{"formula": "NiB", "sg": "I41/amd", "case": "(110) face, 5.2-Å-thick slab", "xc": "r2SCAN+rVV10", "surface energy [J/m²]": 1.97}
{"formula": "PuRh3", "sg": "Pm-3m", "case": "(111) face, 6.8-Å-thick slab", "xc": "HSE06", "density of states within about 0.2 eV of the Fermi level [states/eV per atom]": 0.932}
{"formula": "SrPtZn", "sg": "P4/nmm", "case": "(100) surface, 6.5 Å film", "xc": "rev-vdW-DF2", "work function [eV]": 3.52}
{"formula": "WMo2Al8", "sg": "C2/m", "case": "mercury-on-aluminum substitution (HgAl) (next to 8 Al, 3 Mo and 1 W), site fraction 1/24", "xc": "r2SCAN", "density of states within about 0.4 eV of the Fermi level [states/eV per atom]": 0.257}
{"formula": "HfNb2WN2", "sg": "P4mm", "case": "C substituting for N (next to 4 Hf, 1 Nb and 1 W), 1 in 8", "xc": "SG4", "remark": "doubtful: it includes the strain energy of another functional's geometry", "substitution energy [eV]": 1.57}
{"formula": "GaAlNSb", "sg": "Cc", "case": "(010) face, 3.7-Å-thick slab", "xc": "LDA", "remark": "doubtful: it includes the strain energy of another functional's geometry", "surface energy [J/m²]": 0.45}
{"formula": "Fe2Sb2SeS", "sg": "P-1", "xc": "HSE06", "density [g/cm³]": 7.658, "mean distance to the nearest neighbour [Å]": 2.342, "lattice constant a [Å]": 6.008, "lattice constant b [Å]": 6.047, "lattice constant c [Å]": 6.052, "mean distance from Se to its 3 nearest neighbours [Å]": 2.312}
{"formula": "VSb3Se8", "sg": "R-3m", "case": "two-dimensional (2D) nanosheet, thickness 1 layer", "xc": "HSE06+D3(BJ)", "density of states within about 0.2 eV of the Fermi level [states/eV per atom]": 0.122, "largest spin moment on one atom [μB]": 2.063}
{"formula": "Ba2Sr6Au", "sg": "Fm-3m", "case": "(111) face, 21.1-Å-thick slab", "xc": "HSE03", "theoretical band gap [eV]": 0.00}
{"formula": "La2AgAu3Sn4", "sg": "P-4m2", "case": "neutral silver antisite on the tin site (AgSn) (site 2 of 3), cell size N_atoms = 30", "xc": "r2SCAN", "mean outward shift of the defect site's first shell of neighbours [Å]": 0.050, "largest shift of a host atom [Å]": 0.143}
{"formula": "Nb11AsTe4", "sg": "Cm", "xc": "PBEsol", "density of states within about 0.4 eV of the Fermi level [states/eV per atom]": 0.605}
{"formula": "CaAu4Al8Si", "sg": "P4mm", "case": "platinum-on-gold substitution (PtAu) (site 4 of 4), site fraction 1/8", "xc": "r2SCAN", "substitution energy [eV]": -1.16}
{"formula": "B11 TiAu", "sg": "P4/nmm", "case": "rhenium-on-gold substitution (ReAu), site fraction 1/16", "xc": "r2SCAN", "lattice constant a [Å]": 3.346, "lattice constant c [Å]": 6.019, "mean distance from the doped site to its 14 nearest neighbours [Å]": 3.013, "change in volume per atom [%]": 0.095}
{"formula": "HfMoPt4Si6", "sg": "Pm", "case": "neutral O interstitial, 24-atom cell, from the pure elements", "xc": "LDA", "remark": "doubtful: it includes the strain energy of another functional's geometry", "formation energy [eV]": -2.36}
{"formula": "Ga2AlAs3", "sg": "C2", "case": "(100) face, 12.0-Å-thick slab", "xc": "HSE06", "electron affinity [eV]": 3.90}
{"formula": "YRh2PdGa4", "sg": "R-3m", "case": "(11-20) face, 4.2-Å-thick slab", "xc": "PET-MAD-S 1.6 (machine-learned potential)", "surface energy [J/m²]": 1.40}
{"formula": "SrPdSi3", "sg": "I4mm", "case": "tin-on-silicon substitution (SnSi) (5-fold site), site fraction 1/27", "xc": "AM05", "density of states within about 0.4 eV of the Fermi level [states/eV per atom]": 0.335}
{"formula": "TiS3", "sg": "Cmcm", "case": "two-dimensional (2D) nanosheet, thickness 1 layer", "xc": "HSE06+D3", "ionization energy [eV]": 5.76}
{"formula": "ScAgF4", "sg": "P21/c", "case": "(010) face, 10.3-Å-thick slab", "xc": "MS-PBEl", "remark": "doubtful: it includes the strain energy of another functional's geometry", "surface energy [J/m²]": 0.39}
{"formula": "Cs3H2F", "sg": "I4/mmm", "case": "(100) surface, 6.5 Å film", "xc": "HSE06", "theoretical band gap [eV]": 2.42}
{"formula": "SnW2MoS8", "sg": "Pmm2", "case": "P substituting for S (next to 1 Mo and 2 W), 1 in 16", "xc": "r2SCAN+D3(BJ)", "density of states within about 0.4 eV of the Fermi level [states/eV per atom]": 0.268}
{"formula": "Y6BiSe5", "sg": "C2/m", "xc": "r2SCAN", "lattice constant a [Å]": 7.164, "lattice constant b [Å]": 12.44, "lattice constant c [Å]": 7.195, "density [g/cm³]": 6.253, "mean distance to the nearest neighbour [Å]": 2.874, "β of the conventional cell [°]": 109.6}
{"formula": "CaRu4Sn6", "sg": "I-42m", "case": "(001) face, 4.9-Å-thick slab", "xc": "r2SCAN", "work function [eV]": 4.53}
{"formula": "Fe4Pt3Cu2", "sg": "C2/m", "xc": "PBEsol", "density [g/cm³]": 13.52, "mean distance to the nearest neighbour [Å]": 2.568, "lattice constant a [Å]": 8.458, "lattice constant b [Å]": 3.697, "lattice constant c [Å]": 7.834, "β of the conventional cell [°]": 110.3}
{"formula": "Ta4Co3", "sg": "P6/mmm", "case": "neutral Ta vacancy (15-fold site), 28-atom cell", "xc": "r2SCAN", "density of states within about 0.4 eV of the Fermi level [states/eV per atom]": 0.950}
{"formula": "MgPd14In", "sg": "P4/mmm", "xc": "PBEsol", "density of states within about 0.4 eV of the Fermi level [states/eV per atom]": 1.196}
{"formula": "HfZrIr4Zn2", "sg": "P4/mmm", "case": "tantalum-on-zirconium substitution (TaZr), site fraction 1/4", "xc": "HSE12s", "remark": "doubtful", "density of states within about 0.4 eV of the Fermi level [states/eV per atom]": 0.279}
{"formula": "RuCuAl4", "sg": "P4/nbm", "case": "(100) face, 11.9-Å-thick slab", "xc": "r2SCAN", "remark": "doubtful: it includes the strain energy of another functional's geometry", "surface energy [J/m²]": 1.69}
{"formula": "InB2P2As", "sg": "P3m1", "case": "Sb substituting for As, 1 in 4", "xc": "r2SCAN", "density of states within about 0.4 eV of the Fermi level [states/eV per atom]": 0.121}
{"formula": "ordered Ba0.5Sr1.5Si3", "sg": "Amm2", "xc": "HSE06", "density of states within about 0.4 eV of the Fermi level [states/eV per atom]": 0.366}
{"formula": "InBiO2", "case": "(10-10) surface slab, around 9 Å in thickness, indices relative to the ordered structure's axes, outermost Bi exchanged for As", "xc": "PBEsol", "density of states within about 0.2 eV of the Fermi level [states/eV per atom]": 0.255}
{"formula": "TiNb2Ga2", "sg": "P4/mbm", "case": "tantalum-on-titanium substitution (TaTi), site fraction 1/6", "xc": "HSEsol", "density of states within about 0.4 eV of the Fermi level [states/eV per atom]": 0.504}